* BaScSi (barium scandium silicide) in P4/nmm: r2SCAN+rVV10 calculated E_gap 0.00 eV